## the reactant complex of the gas-phase insertion Ta(CH3)3Cl2 + SiF2 → Ta(SiClF2)(CH3)3Cl, singlet
ωB97X-D3(BJ) results
Ta-Cl distance (bond that the reaction breaks): 2.39 Å
Ta-Cl Mayer bond order (bond that the reaction breaks): 0.90
Ta-Si distance (bond that the reaction forms): 3.83 Å
Ta-Si Mayer bond order (bond that the reaction forms): 0.03
Si-Cl distance (bond that the reaction forms): 2.79 Å
Si-Cl Mayer bond order (bond that the reaction forms): 0.23